Computed values

Ca₂SiO₄(001) surface (C2/c) (film thickness 11.9 Å) was studied in HSE06 hybrid DFT, where its specific surface energy equals 0.71 J m-2.
Within PET-OMat-S (machine-learned potential), IrCo4Pt (P-3m1) is found to have a stiffness matrix element C44 of 88.61 GPa, an isotropic Poisson ratio (VRH) of 0.281, a v_L (polycrystal) of 5.149 km/s, a transverse wave speed c_T in a polycrystalline solid of 2.841 km/s and a Θ_D (elastic) of 404.9 K.
A Nb substitutional on Ti in ScTiIrCo (F4̄3m) (1 of 8 replaced) was studied in r2SCAN meta-GGA, where its density of electronic states g(E) within roughly 0.4 eV on either side of the Fermi level equals 0.436 states/eV per atom, its spin polarisation in the vicinity of the Fermi level equals 58.08 %, its net μ_spin per cell equals 8.966 μB and its maximum local spin moment equals 1.549 μB.
Within DFT (PBEsol), a Rh substitutional on vanadium in B-V₂O₅ (C2/c) (doped with 12.5% rhodium) is found to have a net μ_spin per cell of 2 μB and a maximum local spin moment of 0.697 μB.
A neutral Pt vacancy in Ca2Pt3Zn (R-3m) (24-atom cell, from the pure elements) was studied in MACE-MPA-0 (machine-learned potential), where its defect formation enthalpy ΔH_f equals 2.30 eV.
A sheet of VSn2Se6 (P-31m) (1 layer) was studied in MS0 (remark: doubtful: it includes the strain energy of another functional's geometry), where its enthalpy of formation equals -0.39 eV/atom.
Within DFT (PBEsol), TaNb2Co9 (P4/mmm) is found to have a density of electronic states g(E) within roughly 0.4 eV on either side of the Fermi level of 1.085 states/eV per atom.
Within DFT (PBEsol), Li₉Sb₂As (Immm) (remark: doubtful) is found to have a static dielectric constant ε_0 of 21.2.
Within vdW-DF-cx, a neutral Ni antisite on the Zn site (site 3 of 3) in Ni₄AuZn₃ (Pmma) (32-atom supercell) is found to have a density of electronic states g(E) within roughly 0.4 eV on either side of the Fermi level of 0.797 states/eV per atom.
Within HSE06 hybrid DFT, a Cl substitutional on Br in Ba₂HFBr₂ (P4̄m2) (1 of 8 replaced) is found to have a theoretical largest spacing between adjacent energy levels near the Fermi level of 4.921 eV and a theoretical E_gap (HOMO-LUMO) of 4.921 eV.
Within r2SCAN meta-GGA, Ir2CoAl4 (R-3m) is found to have an enthalpy of formation of -0.79 eV/atom.
SrCuAuSn₂ (P1) was studied in WC, where its density of electronic states g(E) within roughly 0.4 eV on either side of the Fermi level equals 0.388 states/eV per atom.
A (100) surface slab of HfO₂ (film thickness ~7 Å) was studied in WC, where its ionisation energy equals 5.81 eV.
Within DFT (PBEsol), Nb₄VRu (Cmmm) is found to have a density of electronic states g(E) within roughly 0.4 eV on either side of the Fermi level of 0.853 states/eV per atom and an E_mix (ref. Nb₅Ru and V₅Ru, both Cmmm) of 40.32 meV/atom.
Within r2SCAN+rVV10, a Cd substitutional on vanadium in ordered VCl₁.₅Br₁.₅ (P6̄2m) (1 of 6 replaced) (remark: doubtful: it includes the strain energy of another functional's geometry) is found to have a ΔE_sub of 2.10 eV.
Within DFT (PBEsol), LiGe₂As₃ (Imm2) is found to have an atomic volume of 22.8 Å3/atom.
A F substitutional on O in LiLa₂FeO₆ (R3̄) (1 of 24 replaced) was studied in r2SCAN meta-GGA (remark: not the ground state), where its unit-cell edge length a equals 5.459 Å, its lattice constant c equals 13.10 Å, its average nearest-neighbor distance at the 2-coordinate dopant site equals 1.995 Å and its per-atom volume change ΔV/V_0 equals 0.205 %.
EuPdP(112̄0) surface (P6₃/mmc) (film thickness 4.1 Å) was studied in HSE06 hybrid DFT (remark: doubtful), where its density of electronic states g(E) within roughly 0.2 eV on either side of the Fermi level equals 0.543 states/eV per atom.
Within DSH, a neutral Cs monovacancy (next to 6 H) in Cs₅H₄Br (C2/m) (30-atom supercell) is found to have a theoretical largest spacing between adjacent energy levels near the Fermi level of 4.138 eV, a net μ_spin per cell of 1 μB and a maximum local spin moment of 0.188 μB.
A Ca substitutional on Sn in Cu3Au-type Ni₃Sn (1 of 8 replaced) was studied in DFT (PBEsol), where its ΔE_sub equals 1.70 eV.
A neutral P monovacancy in UPS (P4/nmm) (24-atom supercell) was studied in DFT (PBEsol), where its density of electronic states g(E) within roughly 0.4 eV on either side of the Fermi level equals 1.676 states/eV per atom, its spin polarisation in the vicinity of the Fermi level equals 61.51 % and its maximum local spin moment equals 1.726 μB.
CaCu₄P₂(001) surface (P4₂/mnm) (film thickness 7.5 Å) was studied in SOGGA, where its density of electronic states g(E) within roughly 0.2 eV on either side of the Fermi level equals 0.425 states/eV per atom.
Within r2SCAN+D3(BJ)-ATM, CsPdO₆I (P312) is found to have an enthalpy of formation of -0.79 eV/atom.
Ca₂CdCuO₄ (Cmmm) was studied in MACE-MPA-0 (machine-learned potential), where its atomic volume equals 13.3 Å3/atom.